When a freestanding sheet of brucite-type H2MnO2 (3-layer-thick film) is calculated with LDA+U (remark: not the ground state), the cleavage energy E_cl is 0.92 J/m2.

When a freestanding sheet of rhombohedral Bi2Te2Se in R-3m, no. 166 (2-layer-thick film) is calculated with PET-OMat-S+D3(BJ) (machine-learned potential), the cleavage energy E_cl is 0.42 J/m2.

We ran optB88-vdW on a freestanding sheet of monoclinic NbS2Cl2 in C2/m, no. 12 (2-layer-thick film) and found that its cleavage energy E_cl is 0.39 J/m2.

We ran PBE+D3(BJ) on a sheet of Janus SnSSe in P3m1 (2 layers) and found that its cleavage energy E_cl is 0.36 J/m2.

When a freestanding sheet of rhombohedral GaS in R3m, no. 160 (2-layer-thick film) is calculated with PBE+D3, the cleavage energy E_cl is 0.34 J/m2.

When a freestanding sheet of trigonal In2GaSe4 in P3m1, no. 156 (2-layer-thick film) is calculated with optB88-vdW (remark: doubtful), the cleavage energy E_cl is 0.29 J/m2.

When a freestanding sheet of monoclinic ordered Hf0.5Zr0.5STe in Pm, no. 6 (1L) is calculated with PBE+D3(BJ), the cleavage energy E_cl is 0.44 J/m2.

When a freestanding sheet of monoclinic MoReS3Se in Pm, no. 6 (2-layer-thick film) is calculated with PBE+D3(BJ), the cleavage energy E_cl is 0.59 J/m2.